{"compound": "cubic zinc selenide (111)A on rhombohedral RbHoO2(10-14), fit 2", "method": "r2SCAN+rVV10 with HSE06 band edges", "remark": "4f levels left out", "valence offset (film less substrate) [eV]": 1.99, "conduction offset (film less substrate) [eV]": -0.730}
{"compound": "fcc aluminum(110) covered by cubic SrMg(110)", "method": "r2SCAN+rVV10", "work of separation [J/m²]": 1.49, "shortest distance across [Å]": 2.80, "contact potential [eV]": -1.33}